First-principles data

With RPBE, we obtain for oxygen vacancy (V_O) in the vicinity of the SiO2/Si(001) interface (0.0 Å into the Si from interface 1, total charge 0, reaction: Si-Si + HF → Si-F + H-Si) (remark: one path at one site in one model; an end point may not be fully relaxed; more than one step, with one saddle converged; not checked against measurements) a relative energy of the transition state (zero: separated neutral site and HF gas molecule) of 1.92 eV. With rev-vdW-DF2, we obtain for the reaction 2 Ru(dmbd)(CO)3(g) + 3 SiHCl3(g) → Ru2Si3(s) + 6 C2H2(g) + 6 CO(g) + H2(g) + 9 HCl(g) (dmbd: 2,3-dimethylbutadiene) (remark: this method missed its lab check, putting depositions too far uphill) an electronic energy change of the reaction, ΔE of 24.78 eV, a ΔG_rxn (200 °C, each gas at 1 bar) of 11.33 eV, a ΔG_rxn (300 °C, each gas at 1 bar) of 8.89 eV and a ΔG_rxn (400 °C, each gas at 1 bar) of 6.45 eV. With optB88-vdW on rev-vdW-DF2 geometries, we obtain for an ordered monolayer of the phosphonic acid C4H11O3P (R-PO(OH)2 → RPO3* + H2, R = butyl) on bare Cu(100) (3.94 molecules per nm², 1 per cell) (remark: this kind of calculation missed its lab check; such changes were mostly too negative; noisy by about 0.05 eV) a ΔWF upon coating of -0.04 eV. Calculations on the reaction [C5H13O2Si]* + Ru(EtCp)2 → EtCp* + [C5H13O2Si]Ru(EtCp)* (Ru(EtCp)2 = bis(ethylcyclopentadienyl)ruthenium) at a full inhibitor layer of trimethoxy(propyl)silane (bound by Si(nPr)(OMe)3 → SiC5H13O2* + CH2O* + ½ H2; 2.0 per nm²) on clean (110) surface of molybdenum (1.54 nm² supercell) with rev-vdW-DF2//r2SCAN+rVV10 (remark: not checked against measurements; from a constrained structure, not a true saddle) yield a transition-state energy referenced to the reactants at infinite separation of 3.47 eV and an E_a from the adsorbed state of 4.16 eV. Calculations on the reaction RhCp(CO)2* → RhCp(CO)* + CO* on Rh(111) precovered with 5.1 H per nm² (1.57 nm² cell) with harmonic transition-state theory on RPBE//rev-vdW-DF2 (remark: may be too fast, as any rise to the separated fragments isn't counted) yield a decadic logarithm of the forward rate coefficient in s⁻¹ at 200 °C of 12.0, a decadic logarithm of the forward rate coefficient in s⁻¹ at 300 °C of 12.1, a decadic logarithm of the forward rate coefficient in s⁻¹ at 400 °C of 12.2 and a log10 of the unblocked reaction probability per gas-surface encounter at 300 °C (no blocking by the layer) of 0.0. With ωB97M-V//r2SCAN+rVV10, we obtain for the reaction Hf(NMe2)4 → HfC8H24N4(H)* (in which the surface's O-H bond parts, with what it took from the surface in brackets; Hf(NMe2)4 = tetrakis(dimethylamido)hafnium) at a full inhibitor layer of acetylacetone (enol) (bound by Hacac + OH* → C5H7O2* + H2O; 3.3 per nm²), less one molecule per cell, on amorphous HfO2 with 6.7 OH per nm² (1.19 nm² cell) (remark: not checked against measurements; one patch of a glass that a learned potential made) a reaction energy to the adsorbed products, relative to the separated reactants of -0.87 eV. Calculations on a peroxide-type STH defect (q = +2) in a-InGaZnO4 (low density, 5.53 g cm⁻³) (on atoms up to a few Å from a valence-band-edge O atom initially bound to Ga at 1.84 Å and to Zn at 1.87 and 1.91 Å) with HSE06 (remark: a learned potential made the glass; not checked against measurements, and a related check on crystals missed; a single hole may be bound too weakly; one site in one model) yield an effective correlation energy U of -0.44 eV. With r²SCAN, we obtain for an O atom (bonded to 4 Ga; 3.60 Å from the defect) at interstitial H (charge -1; as H on metal; nearest metals Ga at 1.6 Å, Ga at 2.3 Å, Ga at 2.6 Å, Ga at 2.7 Å and Ga at 3.1 Å) in Ga2O3 with an amorphous structure (remark: such values missed their lab check; a learned potential made the glass; usually not the lowest form at this charge; includes a lasting rearrangement of the glass; the sign means little, as η is near 1) a C_Q (e²qQ/h) of ¹⁷O of -3.05 MHz and an asymmetry parameter η of the electric field gradient tensor of 0.92. With r2SCAN+rVV10, we obtain for a single Sr atom on free-standing graphene with a six-atom hole (one ring) (at its adsorption site) (remark: this method missed its lab check) a distance from the sheet's mid-plane of 0.00 Å. With LDA, we obtain for a 4-layer stack of WS2 in AbA BcB CaC BcB stacking (sites lettered from the bottom, anions in capitals) (remark: not checked against measurements; the LDA lacks long-range dispersion) an interlayer binding energy per van der Waals gap of 12.11 meV/Å². Calculations on Si-doped polar orthorhombic (Pca2_1) Hf0.5Zr0.5O2 with Si on 3.12% of the cation sites and uncompensated vacancies on 1.56% of the O sites (0 GPa, one Zr16Hf15SiO63 quasirandom supercell, spatially uniform +P to −P switching, cross-plane oxygen motion through Pbcm) with LDA (remark: not checked against measurements) yield a ferroelectric switching barrier of 138.4 meV per formula unit, an energy difference between the reversed and initial states at fixed dopant positions of 10.7 meV per formula unit and a switched charge density along c divided by two (P_s) of 69.0 μC/cm2. With r2SCAN + defect scattering theory, we obtain for Pd_Ni in NiAl (nickel monoaluminide) (Pm-3m) (remark: not checked against measurements; may not be converged with the cell's size) a residual resistivity per atomic percent in the dilute limit of 0.283 μΩ cm per at.%. With r2SCAN+rVV10, we obtain for the reaction Mo(CO)6 → Mo(CO)5* + CO* at a full inhibitor layer of 1,2,4-triazole (bound by triazole → C2H3N3*; 2.7 per nm²), less one molecule per cell, on clean (110) surface of tungsten (1.48 nm² supercell) (remark: an unconfirmed saddle) a reacting Mo···C separation at the transition state of 3.07 Å, a reacting Mo···W separation at the transition state of 3.22 Å and a reacting C···W separation at the transition state of 1.98 Å. With r2SCAN+rVV10, we obtain for an inhibitor layer of benzenethiol (bound by PhSH + OH* → C6H5S* + H2O) on amorphous Al2O3 surface bearing 7.2 OH groups per nm² (1.11 nm² supercell) (remark: this method missed its lab check on layers' densities and losses; one patch of a glass that a learned potential made; the full layer is unfavourable at 200 °C and 100 Pa; the slab has a lower form) a saturation coverage, until sites run out or further molecules gain over 0.6 eV less than the first of 2.7 molecules per nm². Calculations on the gas-phase ion-pair formation e⁻ + Ru(CNMe) → Ru⁺ + CNMe⁻ (as loosely held pieces) + e⁻ (CNMe: methyl isocyanide) with r2SCAN-D4//ωB97X-D3(BJ) (remark: not checked against measurements; an atom's spin-orbit lowering may be too small) yield a thermodynamic threshold energy at 0 K of 9.79 eV. With binary-encounter-Bethe (BEB) theory on Hartree-Fock orbitals with an ωB97M-V threshold, we obtain for gaseous Ge(OMe)3 (name: trimethoxogermanium) (remark: not checked against measurements) a maximum total EI cross section of 15.4 Å² and an E(σ_max) for electron-impact ionization of 84 eV.